Simulation summary

DFT-PBEsol predicts that H6 Ir1 K1 Li2 (P-3m1) has a calculated smallest direct gap of 2.717 eV.